## B at the Rh(111)/TaN(0001) coincidence interface with N-terminated WC-type TaN, one solute per 1.00 nm² of interface, lattice-matched at 16:13 surface cells with a 13.9° twist, mismatch strain of 1.5% and 1.5% taken up by TaN
PBEsol results
remark: not checked against measurements; an idealized interface, with no sites tried inside the TaN
impurity segregation energy at the preferred site with respect to an interstitial position in bulk Rh (negative = exothermic): -0.28 eV

## a-In-Ga-O (In:Ga = 1:1) containing an H_i defect, 180-atom cell, configuration 6, Fermi energy at the conduction band edge, ½H₂ reference
DD-PBE0 results
remark: a learned potential made the glass; not checked against measurements; includes a lasting rearrangement of the glass
defect formation energy at the lowest-energy site (q = -1, OH beside two trapped electrons): -0.01 eV

## non-crystalline TiO₂, reaction Ti-O + H2 → Ti-H + H-O of one molecule with one Ti-O bond, at one 2.22 Å bond picked as typical, with the attacked Ti bonded to 6 O, and the leaving O to 4 Ti at angles of 101°, 109° and 141° to the bond, at the transition state
r²SCAN+rVV10 results
remark: a learned potential made the glass; other bonds change too; reducing the cations instead may be far more favourable
imaginary frequency ν‡ with the rest of the glass network frozen: 190 cm-1
interatomic distance from the attacked Ti center to the leaving-group O: 2.99 Å
Ti–H attack distance (target atom to the attacking atom of the molecule): 1.92 Å
H–H separation between the attacking and transferring atoms of the molecule: 0.95 Å
distance of the transferred hydrogen atom from the leaving oxygen atom: 1.23 Å

## amorphous In-Ga-Zn-O (In:Ga:Zn = 10:1:1), H atom (neighbours Zn at 1.75 Å (which has 4 O), In at 2.23 Å (5 O); nearest O at 2.20 and 2.45 Å) with the most spin in its sphere at interstitial H (charge 0; as H on metal; nearest metals Zn at 1.7 Å, In at 2.2 Å, In at 2.8 Å, In at 3.0 Å and Ga at 3.2 Å)
r2SCAN results
remark: a learned potential made the glass; the structure isn't a minimum in HSE06; this form is never the stable one in HSE06
spin-up minus spin-down s-electron count in the atomic PAW sphere: 0.204 electrons

## amorphous InGaZnO₄ (a-InGaZnO₄), O atom (bonded to 1 In, 2 Ga and 1 Zn; 3.14 Å from the defect) at interstitial H (charge -1; as a hydroxyl; nearest metals Zn at 2.4 Å, Ga at 2.7 Å, In at 2.8 Å, In at 2.9 Å and Zn at 3.3 Å)
HSE06 on r²SCAN geometries results
remark: such values missed their lab check; a learned potential made the glass; metals trap two of the electrons, and in HSE06 such forms are almost never as stable as charge +1; includes a lasting rearrangement of the glass
¹⁷O quadrupole coupling constant (C_Q): -2.60 MHz

## 4H-SiC [P63mc], vacancy of C, in its lowest form at each charge
HSE06 results
remark: not checked against measurements
formation energy relative to the unstrained crystal at -1.5% hydrostatic volume strain, charge +1, Fermi energy at the valence band edge: -32 meV
formation energy relative to the unstrained crystal at +1.5% hydrostatic volume strain, charge +1, Fermi energy at the valence band edge: 21 meV
formation energy at +2% (001) biaxial strain relative to the unstrained crystal, charge state +1, Fermi level at the valence band maximum: 92 meV
strain-induced shift in formation energy for the lowest-energy defect orientation, uniaxial stress along [100], -1% strain, q = +1, EF = E_VBM: -17 meV
strain-induced shift in formation energy for the lowest-energy defect orientation, uniaxial stress along [100], +1% strain, q = +1, EF = E_VBM: 20 meV

## 2×1 reconstruction of the clean Si(001) surface, reaction C2H4(g) → C2H4* (addition to dangling bonds; one C atom bonds to each site) at neighbouring atoms of two dimers in one row (bare Si and bare Si), 2.36 nm² slab cell
transition-state theory on rev-vdW-DF2//r²SCAN+rVV10 results
remark: r2SCAN+rVV10 missed its lab check on barriers; a state with two lone dangling bonds may have a lower, spin-polarized form
base-10 logarithm of the per-site rate (s⁻¹, per free site) of barrier crossing from the gas at 1 Torr and 600 °C: 4.7
base-10 logarithm of the per-site rate (s⁻¹, per free site) of barrier crossing from the gas at 1 Torr and 800 °C: 4.2
base-10 logarithm of the per-site rate (s⁻¹, per free site) of barrier crossing from the gas at 1 Torr and 1000 °C: 3.9
log10[k(400 °C)/s⁻¹], starting from the adsorbed state: 11.7
log10[k(600 °C)/s⁻¹], starting from the adsorbed state: 11.9
log10[k(800 °C)/s⁻¹], starting from the adsorbed state: 12.0

## surface step ScCl* + H* → Sc* + HCl* on Al₃Sc(111) terminated by both Al and Sc
optB88-vdW//rev-vdW-DF2 results
remark: this method puts whole depositions too far uphill
energy of reaction with all species adsorbed separately: 2.88 eV

## Si–Ge hydrolysis (cluster: SiH(GeH₃)₂-GeH₃, model for: SiGe, reagent and solvent: water), in neat water with 3 additional explicit waters, associative route
r²SCAN-D4/SMD//B3LYP-D4 results
remark: this method missed its lab check
relative Gibbs energy of the pre-reactive complex (25 °C, separated reactants as zero): 20.9 kJ/mol
Gibbs free energy of the first intermediate (adduct) relative to the separated reactants at 25 °C: 105.5 kJ/mol
Gibbs energy of the 2nd intermediate with respect to the infinitely separated reactants at 25 °C (bond ruptured, new group attached to the centre): 97.3 kJ/mol
ΔG‡ of TS3 (step with 2 H transfers) with respect to the separated reactants at 25 °C: 92.0 kJ/mol
G(product complex) − G(separated reactants) at 25 °C: -19.4 kJ/mol

## 180° ferroelectric domain wall parallel to (010) in the polar orthorhombic (Pca2_1) phase of ZrO₂, with the tetragonal pattern reversed and the polar layers in register, which is locally Pbca, strained across the polar axis by 0% along a and -1.5% along b
r²SCAN+rVV10 results
remark: not checked against measurements
domain wall energy per unit area: -40.9 mJ/m²
barrier for the whole wall to move one step with oxygen crossing the cation plane: 162.3 mJ/m²
field that removes the barrier for the whole wall to move at 0 K (with oxygen crossing the cation plane): 11 MV/cm
polarization difference across the wall, with oxygen crossing the cation plane: 130.5 μC cm⁻²
excess thickness due to the domain wall: -4 pm

## gas-phase dissociative ionization e⁻ + Cu(acac)(PH3) → Cu(PH3) + acac⁺ (rearranged) + 2 e⁻, acac: acetylacetonato
r²SCAN-D4//ωB97X-D3(BJ) results
remark: not checked against measurements
0 K thermochemical threshold energy: 12.80 eV

## a-SiO₂ (4.1 OH/nm²), reaction [C4H10O2Si]H* + MoCl5 → [C4H10O2Si]MoCl4* + HCl at a full inhibitor layer of butyltrihydroxysilane (bound by Si(nBu)(OH)3 + H* → SiC4H11O2* + H2O; 2.8 per nm²), less one molecule per cell,, 1.45 nm² surface unit cell, gas-phase pressure of 10 Pa
transition-state theory on r²SCAN+rVV10 results
remark: not checked against measurements; an unconfirmed saddle; one patch of a glass that a learned potential made; the separated products may be too high; the slab has a lower form; with estimated vibrations
log10 of the net turnover frequency in s⁻¹ at 250 °C, neglecting competing reactions: 2.3
log10 of the net turnover frequency in s⁻¹ at 400 °C, neglecting competing reactions: 1.7
log10 of the net turnover frequency in s⁻¹ at 550 °C, neglecting competing reactions: 1.4

## CH₃C adsorbed on Hf/N-terminated HfN(100), simulation cell of 1.03 nm² in the surface plane
rev-vdW-DF2 results
remark: not checked against measurements; the program warned about an electronic state
average formation energy per adsorbed species at 6.8 per square nanometre, relative to CH₄ and H₂ in the gas phase: 2.78 eV
average formation energy per adsorbed species at 7.8 per square nanometre, relative to CH₄ and H₂ in the gas phase: 2.86 eV
average formation energy per adsorbed species at 8.8 per square nanometre, relative to CH₄ and H₂ in the gas phase: 2.93 eV
average formation energy per adsorbed species at 9.7 per square nanometre, relative to CH₄ and H₂ in the gas phase: 3.07 eV

## Si-doped zinc-blende Al₀.₆₇Sc₀.₃₃N (6.25% of cation sites) with 2.08% compensating cation vacancies, zero stress, one Al₂₈Sc₁₆Si₃N₄₈ special quasirandom structure (SQS)
PBEsol results
remark: not checked against measurements
energy relative to the wurtzite-type (B4) structure: 96.4 meV per formula unit

## O-decorated N vacancy close to the interface of Si₃N₄ on Si(001), z = 0.1 Å into Si, with z = 0 at interface 1
HSE06 results
remark: one site in one model
total spin magnetic moment (q = +1): 0.00 Bohr magnetons
shortest bond length of the O atom, to Si, charge state +1: 1.673 Å
intrinsic atomic orbital (IAO) partial charge of O in charge state +1: -0.90 e

## h-BN [P63/mmc], interstitial H next to interstitial H, at the measured lattice, charge 0, nearly C2h symmetry, local vibrational mode: the only one, mainly a stretch of H-H
PBEsol results
ω_harm: 4193 cm-1

## Si₃N₄, struck N lattice atom, one simulation in a 182-atom β-Si₃N₄ cell at 0 K, 24.8 eV transferred to an atom outside the threefold axes with 3 bonds to Si, momentum directed along [0.21 -0.78 0.57 1], 27° from the direction of a bonded neighbour, Si atom at forward distance 1.5 Å and lateral offset 0.8 Å
r²SCAN molecular dynamics results
number of surviving N vacancies: 1
number of surviving Si vacancies: 0.00
number of surviving interstitials, off-site atoms and antisites: 2
number of atoms that replaced another atom of the same element: 1
final PKA distance d_final from its starting site: 2.8 Å

## vacancy-compensated Sr-doped Pca2₁ ZrO₂ (Sr on 6.25% of cation sites, vacancies on 3.12% of O sites) with the dopants filling adjacent cation planes normal to b in turn, Zr₃₀Sr₂O₆₂ simulation cell under stress-free conditions, homogeneous 180° switching through the Pbcm structure with oxygen crossing the metal-atom planes
LDA results
remark: not checked against measurements
polarization switching barrier: 156.9 meV per formula unit
energy of the switched state referenced to the as-built state, dopants staying on the same sites: -0.1 meV per formula unit
spontaneous polarization Ps (half the switched charge along c): 63.6 μC cm⁻²

## the reaction CH3C(C)C(CH)CH3* → CH3C(C)C(C)CH3* + H* on Ru(0001)
rev-vdW-DF2 results
remark: this method missed its lab check
energy barrier for the surface reaction from the adsorbed initial state: 0.30 eV

## gas-phase reaction Ti(SMe)4 → Ti(SMe)3 + SMe
r²SCAN-D4//PBE0-D3(BJ) results
remark: not checked against measurements
DH_298 (bond dissociation enthalpy): 304.1 kJ/mol

## 3C-SiC (F-43m) with As on 0.926% of the Si sites (4.5×10²⁰ cm⁻³), periodic array of neutral dopants, at the undoped r2SCAN lattice
r2SCAN results
remark: the same calculation in HSE06 missed its lab check
spin-orbit correction to the optical effective mass m*_opt in a rigid-band model of the pristine host at equal electron density: 0.0 %

## ZnS [F4̄3m], 3-layer microtwin on (111), both boundaries taken together
PBEsol on r²SCAN geometries results
remark: not checked against measurements
planar fault energy: 11.9 mJ/m²

## aqueous cleavage of the Si-O bond of Si(CH3)3-OSi(OH)3 (a cluster model of a silylated oxide or low-k film) by water (helped by H2SO4), 1 M pre-complexed etchant, +3 explicit H2O, direct reaction, no adduct formed
r²SCAN-D4/SMD//B3LYP-D4 results
remark: this method missed its lab check
relative Gibbs energy of the pre-reactive complex (25 °C, separated reactants as zero): 8.8 kJ/mol
Gibbs energy of the transition state relative to the separated reactants (Si-O forms, Si-O breaks and H transfer, 25 °C): 90.2 kJ/mol
G(product complex) − G(separated reactants) at 25 °C: 25.8 kJ/mol

## gas-phase reaction Ge(vinyl)4 → GeH(vinyl)3 + C2H2
transition-state theory on ωB97M(2)//PBE0-D3(BJ) results
remark: not checked against measurements; a lower saddle may have been missed
lg(k∞/s⁻¹) at T = 200 °C: -27.8
lg(k∞/s⁻¹) at T = 300 °C: -20.6
lg(k∞/s⁻¹) at T = 400 °C: -15.5

## Ba₂MgIr₄Ge₄ [Cmcm], r2SCAN-relaxed structure, b < a < c
r²SCAN with spin–orbit coupling + Boltzmann transport with a constant mean free path results
remark: not checked against measurements
transverse ordinary magnetoresistance Δρ/ρ0 (three-axis mean, B × mean free path = 100 T·nm): 3.7 %
transverse ordinary magnetoresistance Δρ/ρ0 (three-axis mean, B × mean free path = 1000 T·nm): 110 %
longitudinal orbital MR (three-axis average, field × mean free path = 100 T nm): 1.2 %
longitudinal orbital MR (three-axis average, field × mean free path = 1000 T nm): 19 %

## single Ru adatom on a 1-ML pseudomorphic Ni overlayer on Cu(100)
PBEsol results
remark: the added element's arrangement is assumed
shortest adatom–Ni bond length at the saddle point of the hop with the lowest activation energy: 2.19 Å
saddle-point height over the outermost atom of the clean surface, lowest-energy hopping path: 1.45 Å
Bader charge at the transition state for the most favourable hop: 0.07 e
abs(μ_spin) on the adatom (Hirshfeld, easiest-hop saddle): 2.20 Bohr magnetons

## TiSi₂ [Fddd], 0.2 at% Ti above stoichiometry, a = short axis, b = intermediate axis, c = long axis
RPBE + transition-state theory with r²SCAN vibrations results
remark: the same calculation in r2SCAN missed its lab check on diffusion in compounds; leaves out a mechanism that could be faster; a lower path may exist
Ea(Ti, ∥ c, 300 °C) for net transport, non-tracer: 3.18 eV
log₁₀(Dc / cm² s⁻¹) for net Ti transport at 100 °C (non-tracer): -44.4
log₁₀(Dc / cm² s⁻¹) for net Ti transport at 300 °C (non-tracer): -29.4
log₁₀(Dc / cm² s⁻¹) for net Ti transport at 400 °C (non-tracer): -25.3

## gas-phase DEA reaction e⁻ + AsO → As⁻ + O
PBE0-D3(BJ)//ωB97X-D3(BJ) results
remark: not checked against measurements
0 K thermochemical threshold energy: 3.94 eV

## SiHCl₃(a) → SiCl₃(a) + H(a) on the (110) face of CsCl-prototype RuSi terminated by both Ru and Si
RPBE//rev-vdW-DF2 results
remark: the path may rise further; it probably has a faster way to split; only an estimate, as no saddle converged; the top lies below the separated reactants or products
saddle-point energy with respect to the gaseous reactant: 0.37 eV

## rutile-based superlattice of TiO₂ and GeO₂ layered parallel to the (100) plane, P2/m phase, 3/3 stacking of cation planes, no applied stress, in the undistorted rutile frame
PBEsol results
remark: not checked against measurements
length of lattice vector a: 4.523 Å
unit-cell edge length b: 4.507 Å
cell parameter along the c axis: 2.907 Å
volume per formula unit: 29.63 Å^3
largest absolute difference between a cell angle and 90°: 0.1 °

## amorphous MoO₃ with 4.1 OH/nm² (model of the native oxide on Mo), reaction O-H* + HfCpCl3 → O-HfCl3* + CpH (HfCpCl3 = trichloro(cyclopentadienyl)hafnium), 1.46 nm² surface unit cell, gas-phase pressure of 10 Pa
transition-state theory on r²SCAN+rVV10 results
remark: this method missed its lab check on sticking probabilities; one patch of a glass that a learned potential made; with estimated vibrations
log10 of the net turnover frequency in s⁻¹ at 150 °C, neglecting competing reactions: -6.3
log10 of the net turnover frequency in s⁻¹ at 250 °C, neglecting competing reactions: -5.5
log10 of the net turnover frequency in s⁻¹ at 350 °C, neglecting competing reactions: -4.9
log10 of the net turnover frequency in s⁻¹ at 450 °C, neglecting competing reactions: -4.5

## TiSi [Pnma], self-supporting film (orientation (001), thickness 0.5 nm), 8 atomic layers thick, both Si/Ti surface layers 1.13 Å above the subsurface Si/Ti layer as cut
PBEsol on rescaled r²SCAN geometries results
remark: not checked against measurements
per-atom excess energy E_exc vs. bulk (0 K): 0.764 eV atom⁻¹
energy relative to bulk, normalised to the nominal surface area (T = 0 K): 2.09 J/m²